Calculated properties

Q: What does PBEsol ΔSCF on r2SCAN+rVV10 geometries give for a C atom (in C4H10AlO; bonded to H, O and 2 C) of reacted AlMe2(OiPr) (split into C4H10AlO (on O) and CH3 (on Si)) on amorphous SiO$_{2}$ bearing 4.1 OH groups per square nanometer (coverage 0.69 per nm²) (remark: its lab check passed, but had no case like this; one small patch, and a learned potential made the glass; the surface is metastable, as it has a lower form; other products may be lower)?
A: The BE(C 1s) relative to E$_{vac}$ of the surface prior to adsorption (single-line experimental calibration) is 292.14 eV.